DFT results

Calculations on a single Fe atom adsorbed at an A-type, square-microfaceted step of Ru(0001) with RPBE (remark: the same calculation in r2SCAN+rVV10 missed its lab check on barriers) yield an upper-terrace surface diffusion activation energy, hop mechanism of 0.238 eV, a ledge diffusion barrier, hopping at the foot of the step of 0.646 eV, an Ea for step descent by hopping (initial state at the upper step edge) of 0.532 eV, a step-edge (Ehrlich–Schwoebel) barrier for interlayer hopping, descent saddle minus terrace saddle of 0.488 eV, a descent saddle-point energy for the exchange mechanism, relative to the upper-edge adsorption site of 0.610 eV and a saddle-point energy for step descent by exchange relative to the terrace-diffusion saddle point of 0.566 eV.

With r2SCAN+rVV10, we obtain for a single In adatom at a close-packed step on vicinal Cu(100) (remark: this method missed its lab check on barriers) an upper-terrace surface diffusion activation energy, hop mechanism of 0.268 eV, a ledge diffusion barrier, hopping at the foot of the step of 0.179 eV, an Ea for step descent by hopping (initial state at the upper step edge) of 0.434 eV, a step-edge (Ehrlich–Schwoebel) barrier for interlayer hopping, descent saddle minus terrace saddle of 0.231 eV, a descent saddle-point energy for the exchange mechanism, relative to the upper-edge adsorption site of 0.555 eV and a saddle-point energy for step descent by exchange relative to the terrace-diffusion saddle point of 0.352 eV.

With RPBE, we obtain for a single Cr atom adsorbed at an A-type, square-microfaceted step of Al(111) (remark: the same calculation in r2SCAN+rVV10 missed its lab check on barriers) an upper-terrace surface diffusion activation energy, hop mechanism of 0.013 eV, a ledge diffusion barrier, hopping at the foot of the step of 0.368 eV, an Ea for step descent by hopping (initial state at the upper step edge) of 0.363 eV, a step-edge (Ehrlich–Schwoebel) barrier for interlayer hopping, descent saddle minus terrace saddle of 0.237 eV, a descent saddle-point energy for the exchange mechanism, relative to the upper-edge adsorption site of 0.058 eV and a saddle-point energy for step descent by exchange relative to the terrace-diffusion saddle point of -0.067 eV.

With r2SCAN+rVV10, we obtain for an adsorbed Co monomer at a type-B step (triangular microfacet) on Ir(111) (remark: this method missed its lab check on barriers) an upper-terrace surface diffusion activation energy, hop mechanism of 0.204 eV, a ledge diffusion barrier, hopping at the foot of the step of 0.567 eV, an Ea for step descent by hopping (initial state at the upper step edge) of 0.403 eV, a step-edge (Ehrlich–Schwoebel) barrier for interlayer hopping, descent saddle minus terrace saddle of 0.222 eV, a descent saddle-point energy for the exchange mechanism, relative to the upper-edge adsorption site of 0.775 eV and a saddle-point energy for step descent by exchange relative to the terrace-diffusion saddle point of 0.594 eV.

With GGA-PBEsol, we obtain for an adsorbed Mg monomer at a type-B step (triangular microfacet) on Ti(0001) (remark: the same calculation in r2SCAN+rVV10 missed its lab check on barriers) an upper-terrace surface diffusion activation energy, hop mechanism of 0.074 eV, a ledge diffusion barrier, hopping at the foot of the step of 0.052 eV, a step-edge (Ehrlich–Schwoebel) barrier for interlayer hopping, descent saddle minus terrace saddle of 0.806 eV and a saddle-point energy for step descent by exchange relative to the terrace-diffusion saddle point of 0.567 eV.

Calculations on a single Ir atom adsorbed at an A-type, square-microfaceted step of Au(111) with r2SCAN+rVV10 (remark: this method missed its lab check on barriers; the adatom is metastable, as it's lower once it enters or rearranges the surface) yield an upper-terrace surface diffusion activation energy, hop mechanism of 0.189 eV, a ledge diffusion barrier, hopping at the foot of the step of 0.858 eV, an Ea for step descent by hopping (initial state at the upper step edge) of 0.603 eV, a step-edge (Ehrlich–Schwoebel) barrier for interlayer hopping, descent saddle minus terrace saddle of 0.253 eV, a descent saddle-point energy for the exchange mechanism, relative to the upper-edge adsorption site of 0.007 eV and a saddle-point energy for step descent by exchange relative to the terrace-diffusion saddle point of -0.343 eV.

Calculations on a single Ni atom adsorbed at an A-type, square-microfaceted step of Hf(0001) with GGA-PBEsol (remark: the same calculation in r2SCAN+rVV10 missed its lab check on barriers) yield an upper-terrace surface diffusion activation energy, hop mechanism of 0.309 eV, a ledge diffusion barrier, hopping at the foot of the step of 0.648 eV, an Ea for step descent by hopping (initial state at the upper step edge) of 1.330 eV, a step-edge (Ehrlich–Schwoebel) barrier for interlayer hopping, descent saddle minus terrace saddle of 1.059 eV, a descent saddle-point energy for the exchange mechanism, relative to the upper-edge adsorption site of 0.693 eV and a saddle-point energy for step descent by exchange relative to the terrace-diffusion saddle point of 0.422 eV.

With GGA-PBEsol, we obtain for a single Zn adatom at a B step (with a triangular microfacet) of Pd(111) (remark: the same calculation in r2SCAN+rVV10 missed its lab check on barriers; the program warned about an electronic state) an upper-terrace surface diffusion activation energy, hop mechanism of 0.125 eV, a ledge diffusion barrier, hopping at the foot of the step of 0.300 eV, an Ea for step descent by hopping (initial state at the upper step edge) of 0.471 eV, a step-edge (Ehrlich–Schwoebel) barrier for interlayer hopping, descent saddle minus terrace saddle of 0.366 eV, a descent saddle-point energy for the exchange mechanism, relative to the upper-edge adsorption site of 0.333 eV and a saddle-point energy for step descent by exchange relative to the terrace-diffusion saddle point of 0.228 eV.

Calculations on a single Zr adatom at a close-packed step on vicinal Rh(100) with r2SCAN+rVV10 (remark: this method missed its lab check on barriers; the program warned about an electronic state; the slab's magnetism may be an artefact) yield an upper-terrace surface diffusion activation energy, hop mechanism of 0.793 eV, a ledge diffusion barrier, hopping at the foot of the step of 0.574 eV, an Ea for step descent by hopping (initial state at the upper step edge) of 1.515 eV, a step-edge (Ehrlich–Schwoebel) barrier for interlayer hopping, descent saddle minus terrace saddle of 0.996 eV, a descent saddle-point energy for the exchange mechanism, relative to the upper-edge adsorption site of 0.880 eV and a saddle-point energy for step descent by exchange relative to the terrace-diffusion saddle point of 0.361 eV.

Calculations on a single Zn adatom at a close-packed step of Ta(110) with RPBE (remark: the same calculation in r2SCAN+rVV10 missed its lab check on barriers) yield an upper-terrace surface diffusion activation energy, hop mechanism of 0.145 eV, a ledge diffusion barrier, hopping at the foot of the step of 0.198 eV, an Ea for step descent by hopping (initial state at the upper step edge) of 0.271 eV, a step-edge (Ehrlich–Schwoebel) barrier for interlayer hopping, descent saddle minus terrace saddle of 0.196 eV, a descent saddle-point energy for the exchange mechanism, relative to the upper-edge adsorption site of 0.902 eV and a saddle-point energy for step descent by exchange relative to the terrace-diffusion saddle point of 0.828 eV.

Calculations on an adsorbed Cu monomer at a type-B step (triangular microfacet) on Zr(0001) with GGA-PBEsol (remark: the same calculation in r2SCAN+rVV10 missed its lab check on barriers) yield an upper-terrace surface diffusion activation energy, hop mechanism of 0.040 eV, a ledge diffusion barrier, hopping at the foot of the step of 0.215 eV, an Ea for step descent by hopping (initial state at the upper step edge) of 0.789 eV, a step-edge (Ehrlich–Schwoebel) barrier for interlayer hopping, descent saddle minus terrace saddle of 0.792 eV, a descent saddle-point energy for the exchange mechanism, relative to the upper-edge adsorption site of 0.251 eV and a saddle-point energy for step descent by exchange relative to the terrace-diffusion saddle point of 0.254 eV.

With r2SCAN+rVV10, we obtain for a single Pt atom adsorbed at an A-type, square-microfaceted step of Ni(111) (remark: this method missed its lab check on barriers) an upper-terrace surface diffusion activation energy, hop mechanism of 0.129 eV, a ledge diffusion barrier, hopping at the foot of the step of 0.628 eV, an Ea for step descent by hopping (initial state at the upper step edge) of 0.746 eV, a step-edge (Ehrlich–Schwoebel) barrier for interlayer hopping, descent saddle minus terrace saddle of 0.619 eV, a descent saddle-point energy for the exchange mechanism, relative to the upper-edge adsorption site of 0.092 eV and a saddle-point energy for step descent by exchange relative to the terrace-diffusion saddle point of -0.036 eV.

With GGA-PBEsol, we obtain for an adsorbed Sb monomer at a type-B step (triangular microfacet) on Pt(111) (remark: the same calculation in r2SCAN+rVV10 missed its lab check on barriers) an upper-terrace surface diffusion activation energy, hop mechanism of 0.309 eV, a ledge diffusion barrier, hopping at the foot of the step of 0.600 eV, an Ea for step descent by hopping (initial state at the upper step edge) of 0.638 eV, a step-edge (Ehrlich–Schwoebel) barrier for interlayer hopping, descent saddle minus terrace saddle of 0.357 eV, a descent saddle-point energy for the exchange mechanism, relative to the upper-edge adsorption site of 0.695 eV and a saddle-point energy for step descent by exchange relative to the terrace-diffusion saddle point of 0.414 eV.

With RPBE, we obtain for a single In adatom at an A step (with a square microfacet) of Ag(111) (remark: the same calculation in r2SCAN+rVV10 missed its lab check on barriers) an upper-terrace surface diffusion activation energy, hop mechanism of 0.029 eV, a ledge diffusion barrier, hopping at the foot of the step of 0.147 eV, an Ea for step descent by hopping (initial state at the upper step edge) of 0.200 eV, a step-edge (Ehrlich–Schwoebel) barrier for interlayer hopping, descent saddle minus terrace saddle of 0.179 eV, a descent saddle-point energy for the exchange mechanism, relative to the upper-edge adsorption site of 0.186 eV and a saddle-point energy for step descent by exchange relative to the terrace-diffusion saddle point of 0.165 eV.